First-principles data

formula	space group	theory	remark	energy of mixing ΔE$_{mix}$ (reference states: CdZn$_2$STe$_2$ and CdZn$_2$SSe$_2$, both in space group C222) [meV per atom]
Cd$_2$S$_2$Se$_3$TeZn$_4$	C2	r²SCAN	-	9.392
Cd2Zn4S2Te3Se	C2	optPBE-vdW	doubtful: it includes the strain energy of another functional's geometry	7.410